Task: estimate the PET-OMat-S (machine-learned potential) result for a (11-20) slab of CoRhAl4 (R-3m) (6.1 Å film).
Answer: surface energy 1.37 J/m²

Q: What does DFT (PBE) give for a (11-20) slab of ZnSiN2 (P3m1) (7.7 Å film)?
A: The surface energy is 0.97 J/m².

Q: What does revPBE give for the (110) surface of CuSn4 (Ccce) (5.6 Å film) (remark: doubtful: it includes the strain energy of another functional's geometry)?
A: The surface energy is 0.26 J/m².

Task: estimate the SevenNet-0 (machine-learned potential) result for the (010) surface of Ta2O5 (Cmmm) (6.5 Å film).
Answer: surface energy 0.61 J/m²

Q: What does DFT (PBE) give for a (11-20) slab of TiTaSi2 (R-3m) (5.4 Å film)?
A: The surface energy is 1.87 J/m².

Task: estimate the DFT (PBE) result for a (100) slab of MnP-type NiSi (Pnma) (13.0 Å film).
Answer: surface energy 2.11 J/m²

Q: What does PET-OMAD-S (machine-learned potential) give for the (11-20) surface of CdSnPAs (R3m) (8.5 Å film)?
A: The surface energy is 0.42 J/m².

Q: What does PET-MAD-S 1.6 (machine-learned potential) give for a (110) slab of thortveitite-type In2Si2O7 (10.5 Å film)?
A: The surface energy is 1.01 J/m².

Q: What does DFT (PBE) give for a (100) slab of TiNbO4 (Cmmm) (9.9 Å film) (remark: doubtful: it includes the strain energy of another functional's geometry)?
A: The surface energy is 0.73 J/m².

Q: What does rev-vdW-DF2 give for a (11-20) slab of PbSi2 (P3m1) (4.2 Å film) (remark: doubtful: it includes the strain energy of another functional's geometry)?
A: The surface energy is 0.70 J/m².

Task: estimate the PET-OMAD-S (machine-learned potential) result for a (10-10) slab of wurtzite ZnSe (P6_3mc) (3.4 Å film).
Answer: surface energy 0.30 J/m²
In experiments on ZnSe (F-43m), the surface energy is 0.6 J/m² ((110) face, fracture energy, fracture experiments).

Q: What does PET-OMat-S (machine-learned potential) give for the (11-20) surface of wurtzite CuCl (P63mc) (7.4 Å film)?
A: The surface energy is 0.02 J/m².

Task: estimate the DFT (PBE) result for a (111) slab of Ba2Si (Fm-3m) (18.5 Å film) (remark: doubtful: it includes the strain energy of another functional's geometry).
Answer: surface energy 0.32 J/m²

Task: estimate the BLYP result for a (001) slab of beta-FeB (4.0 Å film) (remark: doubtful: it includes the strain energy of another functional's geometry).
Answer: surface energy 1.95 J/m²

Task: estimate the DFT (r2SCAN) result for a (11-20) slab of ordered In0.2Ga0.4Al0.4As (R3m) (4.1 Å film) (remark: doubtful: it includes the strain energy of another functional's geometry).
Answer: surface energy 0.56 J/m²

Task: estimate the DFT (PBE) result for a (110) slab of RhCoAl2 (P4/mmm) (6.2 Å film).
Answer: surface energy 1.97 J/m²

Task: estimate the DFT (r2SCAN) result for a (11-20) slab of ordered Ga0.6Al0.4As (R3m) (8.0 Å film) (remark: doubtful: it includes the strain energy of another functional's geometry).
Answer: surface energy 0.76 J/m²

Q: What does DFT (PBE) give for the (100) surface of WMo2Ni2 (C2/m) (4.0 Å film)?
A: The surface energy is 2.59 J/m².

Task: estimate the DFT (PBEsol) result for a (10-10) slab of ordered ScIn0.5Ga0.5O3 (P-3m1) (5.8 Å film).
Answer: surface energy 0.97 J/m²

Task: estimate the r2SCAN+rVV10 result for the (010) surface of LiInSe2 (Pna21) (8.6 Å film).
Answer: surface energy 0.52 J/m²

Task: estimate the DFT (PBE) result for a (100) slab of AlGa2PAs2 (Imm2) (8.0 Å film).
Answer: surface energy 0.66 J/m²

Task: estimate the DFT (PBEsol) result for the (11-20) surface of Pb2SeTe (R-3m) (6.8 Å film).
Answer: surface energy 0.55 J/m²

Task: estimate the MACE-MPA-0 (machine-learned potential) result for a (100) slab of TiMoN (I-4m2) (6.4 Å film).
Answer: surface energy 1.97 J/m²

Task: estimate the DFT (PBEsol) result for a (010) slab of ordered LiGa0.5Al0.5O2 (C2/m) (5.7 Å film).
Answer: surface energy 1.81 J/m²